DFT results

reaction TiCpCl3* → TiCl3* + (Cp)* on Al-terminated Al3Ti(110) precovered with 2.9 CH3CH(CH2)CH3 per nm², 1.4 nm² cell
functional: rev-vdW-DF2
remark: this method missed its lab check on clean surfaces' barriers; the barrier may be too high, as the path starts above the reactants' lowest state; the layer rearranges into a higher form than its reference, and a lower one may exist; the search may have missed a lower arrangement of the layer; the clean surface's value is doubtful
transition-state destabilization relative to the clean surface, both energies referenced to the gas (positive = less stable): 1.18 eV

the reaction SiH3N(CH3)2* → N(CH3)2* + SiH3* on Si-terminated NiSi2(111) precovered with 8.7 Cl per nm², 1.15 nm² cell
functional: RPBE//rev-vdW-DF2
remark: the surface itself rearranges; it binds differently on the clean surface; the clean surface's value is doubtful
transition-state destabilization relative to the clean surface, both energies referenced to the gas (positive = less stable): 4.21 eV

reaction SiHCl3* → SiHCl2* + Cl* on Si-terminated tetragonal MoSi2(112) precovered with 3.6 (Cp) per nm², 1.65 nm² cell
functional: optB88-vdW//rev-vdW-DF2
remark: the same calculation in rev-vdW-DF2 missed its lab check on clean surfaces' barriers; the barrier may be too high, as the path starts above the reactants' lowest state; the layer rearranges into a higher form than its reference, and a lower one may exist; the search may have missed a lower arrangement of the layer; DFT didn't follow the whole path; the clean surface's cell may differ in width
transition-state destabilization relative to the clean surface, both energies referenced to the gas (positive = less stable): 1.14 eV

elementary step Ru(acac)2(CO)2(ads) → Ru(acac)(CO)2(ads) + acac(ads) on H-precovered Ru(10-15) (8.9 H/nm²), 1.69 nm² cell, acac: acetylacetonate
functional: rev-vdW-DF2
remark: this method missed its lab check on clean surfaces' barriers; the barrier may be too high, as the path starts above the reactants' lowest state; the clean surface was searched harder than the layer; DFT didn't follow the whole path; it binds differently on the clean surface; the clean surface's value is doubtful
transition-state destabilization relative to the clean surface, both energies referenced to the gas (positive = less stable): 1.35 eV

the reaction Ir(cod)(Cp)* → Ir(Cp)* + cod* on Ir(211) precovered with 7.7 O per nm², 1.82 nm² cell, cod: 1,5-cyclooctadiene
functional: r2SCAN+rVV10//rev-vdW-DF2
remark: the same calculation in rev-vdW-DF2 missed its lab check on clean surfaces' barriers; the clean surface was searched harder than the layer; it binds differently on the clean surface; the clean surface's value is doubtful
transition-state destabilization relative to the clean surface, both energies referenced to the gas (positive = less stable): -1.13 eV

the reaction AlCl3* → AlCl2* + Cl* on Al-terminated Al3Ta(110) precovered with 5.7 I per nm², 1.4 nm² cell
functional: rev-vdW-DF2
remark: this method missed its lab check on clean surfaces' barriers; it binds differently on the clean surface
transition-state destabilization relative to the clean surface, both energies referenced to the gas (positive = less stable): 1.24 eV

the reaction SiH3N(CH3)2* → N(CH3)2* + SiH3* on Si-terminated CoSi2(111) precovered with 2.7 Me-amd per nm², 1.49 nm² cell, Me-amd: N,N'-dimethylacetamidinate
functional: r2SCAN+rVV10//rev-vdW-DF2
remark: the same calculation in rev-vdW-DF2 missed its lab check on clean surfaces' barriers; the layer has a lower arrangement that the search missed; the layer rearranges into a higher form than its reference, and a lower one may exist; only an estimate, as no saddle converged; it binds differently on the clean surface; the clean surface's cell may differ in width; the clean surface's value is doubtful
transition-state destabilization relative to the clean surface, both energies referenced to the gas (positive = less stable): 1.04 eV

the reaction SiH4* → SiH3* + H* on Si-terminated NbSi2(10-12) precovered with 6.5 Br per nm², 1.53 nm² cell
functional: optB88-vdW//rev-vdW-DF2
remark: the same calculation in rev-vdW-DF2 missed its lab check on clean surfaces' barriers; the surface itself rearranges; it binds differently on the clean surface
transition-state destabilization relative to the clean surface, both energies referenced to the gas (positive = less stable): 1.16 eV

SiH3Cl* → SiH2Cl* + H* over Si-terminated tetragonal WSi2(112) in the presence of 4.0 N(CH3)2 per nm², 1.24 nm² cell
functional: r2SCAN+rVV10//rev-vdW-DF2
remark: the same calculation in rev-vdW-DF2 missed its lab check on clean surfaces' barriers; the clean surface's value is doubtful; it binds differently on the clean surface
transition-state destabilization relative to the clean surface, both energies referenced to the gas (positive = less stable): 0.38 eV

the reaction SiHCl3* → SiHCl2* + Cl* on Ni/Si-terminated NiSi(111) precovered with 1.9 (EtCp) per nm², 1.54 nm² cell
functional: RPBE//rev-vdW-DF2
remark: the layer rearranges into a higher form than its reference, and a lower one may exist; the clean surface was searched harder than the layer; the clean surface's cell may differ in width
transition-state destabilization relative to the clean surface, both energies referenced to the gas (positive = less stable): 0.59 eV

surface reaction HCOOH(ads) → HCO(ads) + OH(ads) on C6H6-covered Mo(110) (1.7 C6H6 per nm²), 1.75 nm² cell
functional: RPBE//rev-vdW-DF2
remark: the clean surface's cell may differ in width
transition-state destabilization relative to the clean surface, both energies referenced to the gas (positive = less stable): 0.10 eV

reaction Ni(iPr-amd)2* → Ni(CH3CH(CH3)NC(CH3)NC(CH3)CH3)(iPr-amd)* + H* on Al/Ni-terminated NiAl(110) precovered with 0.6 iPr-amd per nm², 1.64 nm² cell, iPr-amd: N,N'-diisopropylacetamidinate
functional: optB88-vdW//rev-vdW-DF2
remark: the same calculation in rev-vdW-DF2 missed its lab check on clean surfaces' barriers; the clean surface was searched harder than the layer; it binds differently on the clean surface
transition-state destabilization relative to the clean surface, both energies referenced to the gas (positive = less stable): 0.52 eV

N2H4(ads) → NH2NH(ads) + H(ads) on Me-amd-precovered (2.5 nm⁻²) Rh(111), 1.57 nm² cell, Me-amd: N,N'-dimethylacetamidinate
functional: optB88-vdW//rev-vdW-DF2
remark: the same calculation in rev-vdW-DF2 missed its lab check on clean surfaces' barriers; the clean surface's cell may differ in width
transition-state destabilization relative to the clean surface, both energies referenced to the gas (positive = less stable): 0.18 eV

AlCl3* dissociation to AlCl2* and Cl* on the Al/Ir-terminated IrAl(110) surface at a preadsorbed CH2CHCH2 coverage of 2.9 nm⁻², 1.02 nm² cell
functional: rev-vdW-DF2
remark: this method missed its lab check on clean surfaces' barriers; the saddle has no imaginary mode on a rigid slab; the clean surface's value is doubtful
transition-state destabilization relative to the clean surface, both energies referenced to the gas (positive = less stable): -0.16 eV

the reaction Co(iPr-amd)2* → Co(CH3CH(CH2)NC(CH3)NCH(CH3)CH3)(iPr-amd)* + H* on Co/Si-terminated CoSi(100) precovered with 10.2 H per nm², 1.56 nm² cell, iPr-amd: N,N'-diisopropylacetamidinate
functional: rev-vdW-DF2
remark: this method missed its lab check on clean surfaces' barriers; the clean surface was searched harder than the layer
transition-state destabilization relative to the clean surface, both energies referenced to the gas (positive = less stable): 2.22 eV

the reaction Ru(acac)2(CO)2* → Ru(acac)2(CO)* + CO* on Al-terminated RuAl(100) precovered with 14.9 Al per nm², 1.61 nm² cell, acac: acetylacetonate
functional: RPBE//rev-vdW-DF2
remark: the layer is metastable; the clean surface was searched harder than the layer; it binds differently on the clean surface
transition-state destabilization relative to the clean surface, both energies referenced to the gas (positive = less stable): 1.09 eV

Ti–CH3CH(CH3)O bond scission in surface-bound Ti(CH3CH(CH3)O)4, yielding Ti(CH3CH(CH3)O)3* and CH3CH(CH3)O*, on the Si-terminated (111) facet of C54-phase TiSi2 with 13.2 coadsorbed H atoms per nm², 1.82 nm² cell
functional: optB88-vdW//rev-vdW-DF2
remark: the same calculation in rev-vdW-DF2 missed its lab check on clean surfaces' barriers; the layer has a lower arrangement that the search missed; the saddle has no imaginary mode on a rigid slab; the surface itself rearranges; the search may have missed a lower arrangement of the layer; may include a further rebuilding of the surface; it binds differently on the clean surface
transition-state destabilization relative to the clean surface, both energies referenced to the gas (positive = less stable): -0.13 eV

the reaction AlI3* → AlI2* + I* on Al-terminated θ-CuAl2(001) precovered with 15.7 Al per nm², 1.46 nm² cell
functional: optB88-vdW//rev-vdW-DF2
remark: the same calculation in rev-vdW-DF2 missed its lab check on clean surfaces' barriers; the clean surface's value is doubtful
transition-state destabilization relative to the clean surface, both energies referenced to the gas (positive = less stable): 0.28 eV

reaction Si2H6* → SiH3SiH2* + H* on Si-terminated MnP-type RhSi(011) (axes b < a < c) precovered with 4.4 CH2CHCH2 per nm², 1.58 nm² cell
functional: rev-vdW-DF2
remark: this method missed its lab check on clean surfaces' barriers; the barrier may be too high, as the path starts above the reactants' lowest state; the layer rearranges into a higher form than its reference, and a lower one may exist; the clean surface was searched harder than the layer; the saddle is mainly another motion than the bond's breaking; it binds differently on the clean surface
transition-state destabilization relative to the clean surface, both energies referenced to the gas (positive = less stable): 1.60 eV

MoO2Br2(a) → MoO2Br(a) + Br(a) on Si-terminated Mo3Si(110) predosed to a coverage of 11.8 O atoms/nm², 1.35 nm² cell
functional: r2SCAN+rVV10//rev-vdW-DF2
remark: the same calculation in rev-vdW-DF2 missed its lab check on clean surfaces' barriers; the layer has a lower arrangement that the search missed; the saddle has no imaginary mode on a rigid slab; the surface itself rearranges; the layer rearranges into a higher form than its reference, and a lower one may exist
transition-state destabilization relative to the clean surface, both energies referenced to the gas (positive = less stable): 0.62 eV

reaction Pt(CO)* → Pt* + CO* on Si-terminated PtSi(011) (axes b < a < c) precovered with 12.7 Pt per nm², 1.58 nm² cell
functional: optB88-vdW//rev-vdW-DF2
remark: the same calculation in rev-vdW-DF2 missed its lab check on clean surfaces' barriers; the layer has a lower arrangement that the search missed; the barrier may be too high, as the path starts above the reactants' lowest state; the surface itself rearranges; counts from the reactant's rearranged layer; the top may be too high, as its layer is in a higher form than the reactant's; the layer is metastable
transition-state destabilization relative to the clean surface, both energies referenced to the gas (positive = less stable): -0.77 eV

reaction Ni(CH2CHCH2)(Cp)* → Ni(cyclo[CCHCHCHCH])(CH2CHCH2)* + H* on Ni-terminated δ-Ni2Si(100) (axes b < a < c) precovered with 3.8 Cl per nm², 1.05 nm² cell
functional: optB88-vdW//rev-vdW-DF2
remark: the same calculation in rev-vdW-DF2 missed its lab check on clean surfaces' barriers; the layer rearranges into a higher form than its reference, and a lower one may exist; it binds differently on the clean surface
transition-state destabilization relative to the clean surface, both energies referenced to the gas (positive = less stable): 0.67 eV

elementary step SiHCl3* → SiHCl2* + Cl* on the Ir-precovered (19.1 per nm²) Si-terminated IrSi(011) surface, axes b < a < c, 1.57 nm² cell
functional: optB88-vdW//rev-vdW-DF2
remark: the same calculation in rev-vdW-DF2 missed its lab check on clean surfaces' barriers; the surface itself rearranges; the clean surface's value is doubtful; the saddle is mainly another motion than the bond's breaking; it binds differently on the clean surface
transition-state destabilization relative to the clean surface, both energies referenced to the gas (positive = less stable): -0.07 eV

reaction AlI3* → AlI2* + I* on Al/Sc-terminated Al3Sc(111) precovered with 2.5 (MeCp) per nm², 2.03 nm² cell
functional: rev-vdW-DF2
remark: this method missed its lab check on clean surfaces' barriers; the surface itself rearranges; may include a further rebuilding of the surface; the clean surface's cell may differ in width
transition-state destabilization relative to the clean surface, both energies referenced to the gas (positive = less stable): 0.80 eV

reaction Ru(chd)(CO)3* → Ru(chd)(CO)2* + CO* on Ru/Si-terminated CsCl-type RuSi(110) precovered with 12.9 Si per nm², 1.7 nm² cell, chd: 1,3-cyclohexadiene
functional: r2SCAN+rVV10//rev-vdW-DF2
remark: the same calculation in rev-vdW-DF2 missed its lab check on clean surfaces' barriers; the clean surface was searched harder than the layer; it binds differently on the clean surface
transition-state destabilization relative to the clean surface, both energies referenced to the gas (positive = less stable): 1.75 eV